Calculated properties

Formula & Space group & Case & Functional & Remark & Result \\
\hline
amorphous Ga2O3 & - & Ga atom (bonded to 4 O; 3.53 Å from the defect) (the lower in coupling of 2 such) at an O vacancy (charge +2; the missing O was bonded to 4 Ga; nearest metals Ga at 2.1 Å, Ga at 2.1 Å, Ga at 2.3 Å, Ga at 2.4 Å and Ga at 3.1 Å) & HSE06 on r²SCAN geometries & such values missed their lab check; a learned potential made the glass & C_Q (e²qQ/h) of ⁷¹Ga -17.1 MHz \\
low-density a-InGaZnO$_4$ model with ρ = 5.24 g·cm⁻³ & - & Zn atom (bonded to 5 O; 3.42 Å from the defect) at interstitial H (charge +1; as a hydroxyl; nearest metals Ga at 2.4 Å, In at 2.6 Å, Zn at 2.7 Å, Ga at 2.9 Å and Zn at 3.4 Å) & LAK on r²SCAN geometries & such values missed their lab check; a learned potential made the glass & zinc-67 quadrupolar coupling C_Q 17.5 MHz \\
a-In-Ga-O (cation ratio In:Ga = 1:5) & - & O atom (bonded to 3 Ga; 2.43 Å from the defect) at an O vacancy holding one H (charge -1; as H on metal; the missing O was bonded to 1 In and 2 Ga; nearest metals Ga at 1.7 Å, In at 1.8 Å, Ga at 2.2 Å, Ga at 3.2 Å and Ga at 3.3 Å) & r2SCAN & such values missed their lab check; a learned potential made the glass; metals trap two of the electrons, and in HSE06 such forms are almost never as stable as charge +1 & electric quadrupole coupling constant C_Q of the O-17 nucleus 4.22 MHz; asymmetry parameter η of the electric field gradient tensor 0.46 \\
amorphous indium gallium zinc oxide with an atomic ratio of In:Ga:Zn = 1:4:1 & - & Ga atom (with a share of the trapped electrons; neighbours O at 1.93, 1.93 and 1.94 Å; nearest metal Zn at 2.47 Å; 1.46 Å from the defect) at an O vacancy (charge 0; the missing O was bonded to 2 Ga and 1 Zn; nearest metals Zn at 1.3 Å, Ga at 1.5 Å, Ga at 2.9 Å, Ga at 3.2 Å and Ga at 3.3 Å) & r2SCAN & a learned potential made the glass & n$_s$(defect) − n$_s$(no defect) within the same atom's sphere 0.11 \\
aniline adsorbed on β-Si3N4(10-10) with 4.5 NH2 and 4.5 NH per nm² & - & coverage 0.76 per nm², intact & r²SCAN+rVV10 & not checked against measurements & ΔE$_{ads}$ (negative means binding) -0.84 eV \\
cubic CaF$_2$ & - & Zr on the Ca site & r²SCAN with HSE06 band edges & a further charge may be stable & lowest stable net charge -2 e \\
gaseous Pt(CO)2(NCMe) & - & name: (acetonitrile)dicarbonylplatinum & G0W0@ωB97X-D3(BJ)//ωB97X-D3(BJ) & not checked against measurements & electron binding energy of occupied level 1, numbered downward from the highest with degenerate levels taken together 8.8 eV; electron binding energy of occupied level 2, numbered downward from the highest with degenerate levels taken together 9.5 eV; electron binding energy of occupied level 3, numbered downward from the highest with degenerate levels taken together 9.9 eV; electron binding energy of occupied level 4, numbered downward from the highest with degenerate levels taken together 10.4 eV; electron binding energy of occupied level 5, numbered downward from the highest with degenerate levels taken together 12.7 eV; electron binding energy of occupied level 6, numbered downward from the highest with degenerate levels taken together 12.9 eV \\
Al3Sc & Pm-3m & L12 structure, under a constant hydrostatic pressure of 8 GPa, in tension along [111], other stresses relaxed, stress and strain counted from the hydrostatic state & r2SCAN & - & lateral strain ε$_{lat}$ normal to the plane containing the load axis and [1$\bar{1}$0] at 30% longitudinal tensile strain -2.2 %; lateral strain ε$_{lat}$ normal to the plane containing the load axis and [1$\bar{1}$0] at 32.5% longitudinal tensile strain -2.3 %; lateral strain ε$_{lat}$ normal to the plane containing the load axis and [1$\bar{1}$0] at 35% longitudinal tensile strain -2.3 % \\
nitrided SiO$_2$ on the (11$\bar{2}$0) face of 4H-SiC & - & Si atom (bonded to 1 H at 1.80 Å and 4 C at 1.89 to 1.93 Å; bonded to the added H; 5.3 Å into the 4H-SiC from the interface) at interstitial H (charge -1; 6.8 Å into the 4H-SiC from the interface) in a stack & HSE06 & one small model of the interface & ground-state IAO charge of Si 1.07 e \\
cation-codoped polar orthorhombic ZrO$_2$ containing Y (6.25% of cation sites) and Nb (6.25% of cation sites) & - & clamped to the polar phase's (001) plane at +2% biaxial strain, in its own lowest orientation, one quasi-random Zr28Y2Nb2O64 cell & LDA & not checked against measurements & energy relative to the polar o-phase (Pca2_1) film -9.5 meV per formula unit \\
amorphous In-Zn oxide (In:Zn = 1:3) & - & O atom (bonded to 4 Zn at 2.00 to 2.15 Å), defect-free, quenched sample 7 & HSE06 on r²SCAN geometries & such values missed their lab check; a learned potential made the glass & electric quadrupole coupling constant C_Q of the O-17 nucleus -2.03 MHz \\
zinc-blende CdTe & - & Cl on the Te site next to P on the Te site, charge 0, Cs symmetry, local vibrational mode: the 2nd highest of 4 & PBEsol at r²SCAN's lattice & - & harmonic vibrational frequency (64-site supercell, single k-point) 297 cm⁻¹ \\
substrate-free ZrO$_2$ film with a thickness of 6 cation layers, cut parallel to the (010) plane of the polar Pca21 crystal & - & polar axis c, with 2 HF taken up on each face per 27 Å² cell & r²SCAN+rVV10 & not checked against measurements & effective CN in cation plane 1, numbered from the surface inward and averaged over both faces 6.6; effective CN in cation plane 2, numbered from the surface inward and averaged over both faces 6.8; effective CN in cation plane 3, numbered from the surface inward and averaged over both faces 6.8 \\
the reaction Co(EtCp)2* → Co(EtCp)* + (EtCp)* on Co/Si-terminated CoSi2(110) & - & - & RPBE//rev-vdW-DF2 & DFT didn't follow the whole path & activation barrier relative to the adsorbed reactant 2.34 eV; E$_{TS}$ − E(gas-phase reactant) 1.87 eV \\
clean wurtzite ZnO(10$\bar{1}$0) & - & C atom (bonded to H and 2 O, and to O of the surface) of intact adsorbed HCOOH, coverage 0.75 per nm² & r²SCAN ΔSCF on r²SCAN+rVV10 geometries & not checked against measurements; at best metastable, as a reacted form is lower & C 1s CLS (ref. C bonded to H and 2 O in HCOOH gas) -1.80 eV; C 1s initial-state CLS relative to the C bonded to H and 2 O in the free HCOOH molecule 0.54 eV; carbon 1s shift, final-state (screening) part, relative to C bonded to H and 2 O in gaseous HCOOH -2.34 eV \\
reaction RhCl3* → RhCl2* + Cl* on Si-terminated MnP-type RhSi(011) (axes b < a < c) precovered with 7.6 Cl per nm² & - & 1.58 nm² cell & harmonic transition-state theory on optB88-vdW//rev-vdW-DF2 & the same calculation in rev-vdW-DF2 missed its lab check on clean surfaces' barriers; the layer rearranges into a higher form than its reference, and a lower one may exist; any barrier to entering the layer is left out; may be too fast, as any rise to the separated fragments isn't counted & log10 γ (reaction probability per gas-phase collision with the surface, no blocking by the layer, 300 °C) 0.0 \\
in-diffusion of O at Ni-terminated δ-Ni$_2$Si(100) & - & axes b < a < c, the most weakly bound atom of an adsorbed layer of 9.6 O atoms/nm² (5 per cell), with the others left on the surface, from its most stable site on the surface to that up to 2.15 Å deep & RPBE + harmonic transition-state theory on rescaled rev-vdW-DF2 geometries and vibrations & not checked against measurements; metastable, as a structure with another adatom moved lies lower; magnetic, but relaxed without spin; the highest saddle may be that of a move along the surface; the saddle leads to a state with another adatom moved & log₁₀ rate constant (s⁻¹) at 200 °C 4.0; log₁₀ rate constant (s⁻¹) at 300 °C 5.6; log₁₀ rate constant (s⁻¹) at 400 °C 6.8 \\
clean Al(111) surface & - & Si atom (bonded to 2 H and 2 I, and to Al of the surface) of intact adsorbed SiH2I2, coverage 0.91 per nm² & r²SCAN+rVV10 & - & d(Si–H) 1.48 Å; d(Si–I) 2.86 Å; bond length between adsorbate Si and surface Al 2.52 Å; height above the topmost non-hydrogen atom of the adsorbate-free surface 2.8 Å \\
otherwise H-terminated Ge(001)-(2×1) & - & reaction SiH2Br2(g) → SiH2Br* + Br* (dissociative adsorption) at the two atoms of one dimer (bare Ge and bare Ge), 2.56 nm² cell & RPBE//r²SCAN+rVV10 & r2SCAN+rVV10 missed its lab check on barriers; a barrierless path may exist & activation energy from the adsorbed state 0.29 eV; relative energy of the transition state (zero = separated reactants) 0.33 eV; energy barrier of the reverse step 1.23 eV; overall energy barrier (largest rise from any state to a later one) 0.33 eV \\
AlAs (F-43m) with Ge on 6.25% of the Al sites (1.4×10²¹ cm⁻³) & - & periodic array of neutral dopants, at the undoped r2SCAN lattice, no spin-orbit coupling & TASK on r²SCAN geometries & not checked against measurements; other states lie between the host-like edges & computed doping-induced band gap change between the host-like band edges -0.022 eV \\
α-cristobalite SiO2(101) with 4.9 single silanols per nm² & - & band of the bend of OH bonded to Si (the lower in wavenumber of 2 such; one mode per cell) at the reacting site after the step O-HfCl3* + NH3 → O-HfCl2(NH2)* + HCl (earlier: HfCl4 binds at O-H and loses Cl as HCl), 1.6 nm² cell & PBEsol & not checked against measurements; another conformer than in r2SCAN+rVV10; the product may have lower forms; rough, from few k-points & total in-plane IR intensity per cell (both components added) 7.1 km/mol \\
third transition state in the aqueous cleavage of the Ge-Ge bond of GeH2-Ge on an edge of a ten-atom cage cut from germanium and capped with H, as on a (100) face (a cluster model of germanium) by F⁻ & - & 3 further explicit waters, etchant at 1 mol/L, direct path with no adduct; at this point: Ge-F breaks and H transfer & B3LYP-D4/C-PCM & - & r(Ge–Ge_leaving) 4.037 Å; imaginary frequency (absolute value) 1447 cm⁻¹ \\
ZrSiO4 & I41/amd & Re on Si's site & HSE06 & - & minimum Re–O interatomic distance in charge state +3 1.69 Å; Δr(Re) from the lattice site, q = +3 0.01 Å; minimum Re–O interatomic distance in charge state +2 1.74 Å; Δr(Re) from the lattice site, q = +2 0.00 Å; minimum Re–O interatomic distance in charge state +1 1.79 Å; Δr(Re) from the lattice site, q = +1 0.01 Å \\
transition-state structure for N diffusing into the Nb(110) slab & - & 1.6 N atoms/nm², between its most stable site up to 2.15 Å deep and that 2.15 to 4.3 Å deep & rev-vdW-DF2 & - & lower transverse-mode frequency of nitrogen in the rigid-lattice approximation 521 cm⁻¹; ν$_⊥$(N) (higher of two modes perpendicular to the path, fixed host) 545 cm⁻¹ \\
homogeneous gas-phase protolytic reaction between IrF$_5$I and HI producing IrF$_4$I$_2$ and HF & - & - & transition-state theory with Eckart tunneling on PW6B95-D3(BJ)//ωB97X-D3(BJ) & the same calculation in ωB97M-V missed its lab check on rates; overstated, as the saddle lies below the reactants; another path may be far faster; strong spin-orbit coupling is left out & base-10 logarithm of the limiting high-pressure rate constant k$_∞$ in cm³ molecule⁻¹ s⁻¹ at 100 °C -12.6; base-10 logarithm of the limiting high-pressure rate constant k$_∞$ in cm³ molecule⁻¹ s⁻¹ at 200 °C -12.7; base-10 logarithm of the limiting high-pressure rate constant k$_∞$ in cm³ molecule⁻¹ s⁻¹ at 300 °C -12.6; base-10 logarithm of the limiting high-pressure rate constant k$_∞$ in cm³ molecule⁻¹ s⁻¹ at 400 °C -12.6 \\
Te-substituted GaP (F-43m, P-site dopant fraction 6.25%, dopant concentration 1.5×10²¹ cm⁻³) & - & periodic array of neutral dopants, at the undoped r2SCAN lattice, no spin-orbit coupling & HSE06 on r²SCAN geometries & not checked against measurements & number of free electrons per dopant atom 1; computed E$_g$ (undoped host) 2.263 eV \\
amorphous In-Ga-Zn oxide (In:Ga:Zn = 10:1:1) & - & Zn atom (bonded to 4 O; to 5 O without the defect; 2.50 Å from the defect) at an O vacancy (charge +2; the missing O was bonded to 2 In and 2 Zn; nearest metals Zn at 2.2 Å, In at 2.3 Å, In at 2.5 Å, Zn at 2.5 Å and In at 3.4 Å) & LAK on r²SCAN geometries & such values missed their lab check; a learned potential made the glass & zinc-67 quadrupolar coupling C_Q 51.2 MHz \\
homogeneous gas-phase protolytic reaction between SiH$_2$I$_2$ and CH$_3$CH$_2$OH producing SiH$_2$IOCH$_2$CH$_3$ and HI & - & - & CCSD(T)//ωB97X-D3(BJ) & the same calculation in ωB97M-V missed its lab check on activation energies; its basis overbinds saddles with such heavy atoms, so the barrier is probably too low & ΔH‡(298 K) relative to separated reactants on the singlet surface 20.1 kJ/mol \\
bare monoclinic HfO2(-111) & - & Sn atom (bonded to 4 N, and to 2 O of the surface) of intact adsorbed Sn(NMe2)4, coverage 0.76 per nm² & r²SCAN+rVV10 & - & shortest Sn-N bond distance 2.05 Å; largest bonded Sn–N distance 2.21 Å; shortest adsorbate–surface Sn–O distance 2.24 Å; longest adsorbate–surface Sn–O bond 2.41 Å; height above the topmost non-hydrogen atom of the adsorbate-free surface 1.7 Å \\
Al$_2$O$_3$ on the In-terminated (001) face of InP & - & O atom (bonded to 2 Al at 1.80 to 1.81 Å and 1 In at 2.25 Å; 2.3 Å from the defect's centre; 1.1 Å into the amorphous Al2O3 from the interface) at an In dangling bond (backed by two P and one O) (charge +1; 0.6 Å into the InP from the interface) in a stack & r²SCAN ΔSCF on HSE06 geometries & atoms' shifts narrowly missed their lab check; one small model of the interface; the defect has rebonded away from its first site & O 1s chemical shift relative to the same atom in the absence of the defect 0.59 eV \\
F_O in amorphous Ga-Zn oxide (Ga:Zn = 1:1) & - & at an O site originally bonded to Ga at 1.92 Å, Ga at 1.96 Å, Zn at 2.00 Å, Zn at 2.21 Å & HSE06 (relaxed in HSE06) & a learned potential made the glass; not checked against measurements; one site in one model & transition level ε(+/−) measured down from the CBM -0.28 eV \\
rutile TiO2 & P42/mnm & Pd on Ti's site, net spin 0 μB at charge 0 and 1 μB at charge -1 & r2SCAN & depends on the cell's size; this method missed its lab check & transition level ε(0/−) measured from the VBM 1.28 eV; transition level ε(0/−) measured down from the CBM 0.94 eV \\